Within r2SCAN+D3(BJ)-ATM, a BeSrSbH(112̄0) slab (No. 156) (16.8 Å film) is found to have a calculated VBM–CBM gap of 1.36 eV. Within GGA-PBEsol, In₂B₂PSb₃ (No. 115) is found to have a calculated VBM–CBM gap of 0.00 eV. The (100) surface of Ni4ZnAl (C2/m) (7.6 Å film) was studied in HISS, where its calculated VBM–CBM gap equals 0.00 eV. CuLaGe₂ (No. 63) was studied in HSE, where its calculated VBM–CBM gap equals 0.00 eV.